Computed values

Within DFT-HSE06, Ni3Zr2 [Cmce] is found to have a formation energy of -0.32 eV/atom.

1T-SiTe2 [P-3m1] (+1.2% uniaxial strain along [1-100]) was studied in r2SCAN+D4, where its volume equals 28.2 Å³/atom.

MoO2 [Pa-3] (+1.2% shear strain between [001] and [110]) was studied in DFT-HSE06, where its magnetic moment equals 0.67 μB/atom.

Within DFT-r2SCAN, spinel Ni2GeO4 (-1.5% uniaxial strain along [110]) is found to have a volume of 9.9 Å³/atom.

C2H6IP [Pbca] was studied in optB88-vdW, where its volume equals 13.7 Å³/atom.

Within DFT-r2SCAN, Ni6PtPd3 [Cm] (Cm order with 41% unlike pairs) is found to have a magnetic moment of 0.63 μB/atom.

Ga2NiMn [P4/mmm] was studied in MS-B86bl, where its magnetic moment equals 0.57 μB/atom.

Within SG4, A15 Nb3Ge [Pm-3n] (-0.5% biaxial strain in the (111) plane) (remark: doubtful: the cells may differ in a second way, such as a distortion that only some of them made, so their differences needn't come from the stated change) is found to have a density of states within about 0.2 eV of the Fermi level of 1.360 states/eV per atom.

HgGeSe [Pmn21] (+2.4% biaxial strain in the (001) plane) was studied in DFT-PBEsol, where its mean in-plane stress, positive in tension equals 1.414 GPa.

Within OFR2, Cr4Sn [I4/m] is found to have a density of states within about 0.2 eV of the Fermi level of 0.510 states/eV per atom.

NiPtSe2 [Pnnm] was studied in MACE-MPA-0 (machine-learned potential) (remark: doubtful: it relaxed to a cell whose proportions differ from the given one's by over 8%), where its bulk modulus equals 69 GPa.

Within DFT-HSE06, delta-WC (-1.2% uniaxial strain along [1-100]) is found to have a density of states within about 0.2 eV of the Fermi level of 0.086 states/eV per atom, an energy relative to the unstrained cell of 3.412 meV/atom and a uniaxial stress, positive in tension of -8.860 GPa.

Au3Cd4 [I4/mmm] was studied in DFT-PBEsol (remark: without LO-TO splitting), where its highest zone-center phonon equals 150 cm-1.

Within DFT-r2SCAN, a sheet of MgCl2 (+1% biaxial strain in its plane) is found to have an electron affinity of 1.69 eV.

Within DFT-PBEsol, InPbAsSe [R3m] is found to have a formation energy of -0.15 eV/atom.

LaAg2GeSb [P4/nmm] was studied in PET-OMat-S (machine-learned potential), where its formation energy equals -0.47 eV/atom.